We ran r2SCAN + SOC on BaIn(BO<sub>3</sub>)F<sub>2</sub> (space group P6<sub>3</sub>/m) and found that its spin-splitting energy ΔE (VB) is 0.00 meV, its linear-in-k valence-band spin-splitting parameter is 0.00 eV Å, its conduction-band spin splitting Δ<sub>c</sub> is 0.00 meV and its k-linear conduction-band spin-splitting coefficient is 0.00 eV Å.